DFT results

| formula | space group | case | theory | result |
|---|---|---|---|---|
| Nb3Mo13 | #38 | -2.4% biaxial strain in the (001) plane | HSE | density of states within about 0.4 eV of the Fermi energy 0.416 states/eV per atom; E(ε) − E(0) 26.56 meV per atom; average of the two in-plane principal stresses (tension taken as positive) -12.13 GPa |
| In3Se4 | #166 | at 1 GPa | BEEF-vdW | V/N 26.4 Å³ per atom |